Simulation summary

1. AuGaSiO₅ in Pnnm: r²SCAN crystal density 5.91 g/cm³, formation energy ΔEcp relative to the most competing phases 133 meV/atom, cohesive energy 4.84 eV atom⁻¹
2. Ca₂Cu₃ZnMn₂Se₈ in Cm: r²SCAN crystal density 4.87 g/cm³, cohesive energy 3.68 eV atom⁻¹, density of states at the Fermi energy 0.187 per eV per atom
3. Cu₂SiO₅ in P4/nmm: r²SCAN crystal density 4.45 g/cm³, formation energy ΔEcp relative to the most competing phases 173 meV/atom, cohesive energy 4.68 eV atom⁻¹
4. Nb₆Si in C2/m: r²SCAN crystal density 7.98 g/cm³, formation energy ΔEcp relative to the most competing phases 3 meV/atom, cohesive energy 6.46 eV atom⁻¹, density of states at the Fermi energy 0.87 per eV per atom
5. Os₂FeGe in Fm3̄m: r²SCAN crystal density 15.65 g/cm³, cohesive energy 6.06 eV atom⁻¹, density of states at the Fermi energy 0.569 per eV per atom
6. Sc₂SnTe₅ in Cm, non-spin-polarized: r2SCAN+rVV10 crystal density 5.70 g/cm³, cohesive energy 4.01 eV atom⁻¹, density of states at the Fermi energy 0.144 per eV per atom
7. Pt₂IrO₆ in P2₁/c: r²SCAN crystal density 11.68 g/cm³, formation energy ΔEcp relative to the most competing phases 16 meV/atom, cohesive energy 4.67 eV atom⁻¹, density of states at the Fermi energy 0.09 per eV per atom
8. Ag4CoS3 in P21/c: r2SCAN+rVV10 crystal density 6.81 g/cm³, formation energy ΔEcp relative to the most competing phases 44 meV/atom, cohesive energy 3.56 eV atom⁻¹, density of states at the Fermi energy 0.12 per eV per atom